DFT results

| Formula | Method | Remark | Result |
|---|---|---|---|
| Ti₅Si₃/Si (001), with interfacial Mg | r2SCAN with HSE06 band edges | this method failed its lab check | n-type barrier height 0.26 eV; p-type barrier height 0.86 eV |
| cubic ZnS (110) on BaWO₄ (001) | r2SCAN+rVV10 with HSE06 band edges | - | E_v(ZnS) - E_v(BaWO₄) 2.48 eV; E_c(ZnS) - E_c(BaWO₄) -0.33 eV |
| ScAlN₂ (010) [wurtzite (10-10)] on MgSiN₂ (100) | r2SCAN+rVV10 with HSE06 band edges | - | E_v(ScAlN₂) - E_v(MgSiN₂) -0.03 eV; E_c(ScAlN₂) - E_c(MgSiN₂) -1.41 eV |
| SrZn₂P₂ (0001)/Y₂SiO₅ (101̄) | r2SCAN+rVV10 | - | work of separation 0.75 J m-2; d_min (film–substrate) 2.00 Å; interfacial dipole 0.32 eV |
| MoB (001)/GaP (110) | r2SCAN+rVV10 | this method failed a lab check: work of separation | work of separation 1.86 J m-2 |
| Sb₂Se₃ (100) on CaZn₂P₂ (101̄1) | r2SCAN+rVV10 with HSE06 band edges | - | E_v(Sb₂Se₃) - E_v(CaZn₂P₂) -1.21 eV; E_c(Sb₂Se₃) - E_c(CaZn₂P₂) -1.37 eV |
| LaGa2 on GaSb(110) | DFT (r2SCAN) | - | interface energy 0.48 J m-2 |
| LaCu₂ (101̄1)/Ti₂AlC (0001) | r2SCAN+rVV10 | - | work of separation 3.08 J m-2; d_min (film–substrate) 2.54 Å; contact potential difference -1.56 eV |